According to r2SCAN+rVV10, HgCdSeS [R3m] has an occupation n_3p per S atom of 5.2 and a barycentre of the filled part of the S 3p band referenced to the valence band edge E_v of -2.73 eV. At the r2SCAN+U level, GdFeGeO5 [Pbam, No. 55] shows an occupation n_5d per Gd atom of 1.1, a barycentre of the filled part of the Gd 5d band referenced to the valence band edge E_v of -3.59 eV, an occupation n_4f per Gd atom of 7.1, a barycentre of the filled part of the Gd 4f band referenced to the valence band edge E_v of -3.48 eV, an occupation n_3d per Fe atom of 5.6 and a barycentre of the filled part of the Fe 3d band referenced to the valence band edge E_v of -5.88 eV.